compound, system, method, N–W bond length at the defect [angstrom]
c-indium sesquioxide, "tungsten–nitrogen defect pair (W_In–N_O), q = +2, point group C1", HSE06 at r2SCAN's lattice, 1.783